PET-OMAD-S (machine-learned potential) gives Zr6Ru2Li3Zn in No. 107 a mean atomic volume of 17.6 A^3/atom.